Calculated properties

Q: What does HSE06 ΔSCF on r2SCAN+rVV10 geometries give for an N atom (bonded to 2 C and Sn; one of 3 alike) of intact adsorbed Sn(NMe2)4 on α-cristobalite SiO2(101) slab with a surface F density of 4.9 atoms/nm² (surface coverage 0.61 nm⁻²) (remark: its lab check passed, but had no case like this)?
A: The N 1s BE (vs. E_vac of the adsorbate-free surface, one-point calibration to experiment) is 404.27 eV.

Q: What does r2SCAN+rVV10//rev-vdW-DF2 give for the elementary step CH3CH2I* → C2H5* + I* on CH2CHCHCH2-covered Ru(0001) with 2.0 preadsorbed CH2CHCHCH2 per nm² (1.02 nm² of surface per periodic cell) (remark: not checked against measurements)?
A: The energy of reaction with all species adsorbed separately is -1.92 eV.

Q: What does ωB97M-V/SMD//B3LYP-D4 with 12 explicit outer waters and a learned potential's vibrations give for the aqueous conversion of [Cd(SO4)(OH)(H2O)3]⁻ (trigonal bipyramidal, singlet, ligand bound by 1 sulfuryl O) to [Cd(SO4)(OH)(H2O)4]⁻ (octahedral, singlet, ligand bound by 1 sulfuryl O) (balanced by liquid water; ligand, in any protonation state: sulfate) (remark: not checked against measurements; unsure by about 10 kJ/mol)?
A: The standard Gibbs energy difference (products − reactants) at 25 °C is 15.0 kJ/mol.

Q: What does LC-ωPBE-D3(BJ)/SMD//B3LYP-D4 give for the aqueous reaction CH3C(O)OOH + H12OSi6 (SMILES O[SiH]1[SiH2][SiH2][SiH2][SiH2][SiH2]1) → CH3COOH + H12O2Si6 (SMILES O[SiH]1O[SiH2][SiH2][SiH2][SiH2][SiH2]1) (undissociated solutes at 1 mol L⁻¹ in pure water, no explicit solvent molecules) (remark: checked against only a few measurements)?
A: The reaction free energy at 25 °C is -507.8 kJ/mol.

Q: What does r2SCAN+rVV10 with HSE06 band edges give for Sb_Cd in sphalerite-type CdTe (remark: a charge may not be stable; a further charge may be stable)?
A: The highest stable defect charge state is 2 e.

Task: estimate the DD-PBE0 on HSE06 geometries result for B on Si's site next to F on O's site in HfSiO4 (I41/amd) (charge -1, spin 1/2, about Cs symmetry, nucleus: O with 1 B at 1.44 Å and 2 Hf at 2.13 to 2.24 Å, 1.44 Å from the atom with the most spin) (remark: this charge is never the stable one).
Answer: ¹⁷O isotropic hyperfine coupling constant -44.8 MHz, axial component of the ¹⁷O hyperfine tensor, (A∥ − A_iso)/2 -5.83 MHz, nuclear quadrupole coupling constant of ¹⁷O -4.27 MHz and net spin within the atom's Voronoi cell 0.044 electrons

Q: What does DFT-HSE06 give for Er_Ba in rhombohedral BaO3Ti (R3m) (remark: the host's gap is unsure; this method missed its lab check; 4f levels left out)?
A: The (+/0) CTL above the VBM is 3.58 eV and the (+/0) CTL below the CBM is 0.58 eV.

Task: estimate the DD-r2SCAN result for H_i in zinc-blende GaP (overall spin moment 0 μB when the defect charge is +1, 1 μB when it is 0, metastable arrangement when it is 0) (remark: one charge is never the lowest (negative U)).
Answer: mass-weighted lattice relaxation ΔQ between the +1 and 0 charge states 2.24 amu^½ Å and peak atomic displacement for the +1/0 charge-state pair 0.20 angstrom

Q: What does HSE06 on r2SCAN geometries give for a Ga atom (bonded to 5 O; 3.29 Å from the defect) at an O vacancy holding one H (charge -1; as H on metal; the missing O was bonded to 2 Ga and 1 Zn; nearest metals Ga at 1.7 Å, Zn at 2.0 Å, Ga at 2.5 Å, Zn at 3.0 Å and Ga at 3.1 Å) in amorphous GaZnO_x (Ga/Zn = 2/1) (remark: such values missed their lab check; a learned potential made the glass; metals trap two of the electrons)?
A: The ⁷¹Ga quadrupolar coupling constant C_Q is 11.1 MHz.

Q: What does r2SCAN+rVV10 give for WF6 on the clean diamond(100)-(2×1) surface with symmetric dimers (molecular adsorption, coverage 0.99 nm⁻²) (remark: a lower magnetic state wasn't used; at best metastable, as a reacted form is lower in r2SCAN+rVV10)?
A: The net atoms-in-molecules (Bader) charge on the adsorbate is -0.07 e and the ΔE_vac on adsorption is -0.02 eV.

Task: estimate the r2SCAN ΔSCF result for a Ga atom (with a share of the trapped electrons; neighbours O at 1.87, 1.91 and 1.96 Å; nearest metal Ga at 2.66 Å; 1.73 Å from the defect) at an O vacancy (charge 0; the missing O was bonded to 1 In and 2 Ga; nearest metals Ga at 1.5 Å, Ga at 1.7 Å, In at 2.2 Å, Ga at 3.5 Å and Ga at 3.6 Å) in amorphous InGaO_x (In/Ga = 1/5) (remark: not checked against measurements; a learned potential made the glass).
Answer: ΔBE(Ga 2p) relative to the Ga mean in the defect-free film -0.38 eV

Q: What does LAK on r2SCAN geometries give for an In atom (bonded to 6 O at 2.05 to 2.31 Å) in amorphous InGaO_x (In/Ga = 3/1) (melt-quench model no. 7, without defects) (remark: such values missed their lab check, which had only other elements; a learned potential made the glass)?
A: The nuclear quadrupole interaction constant C_Q(¹¹⁵In) is 259 MHz.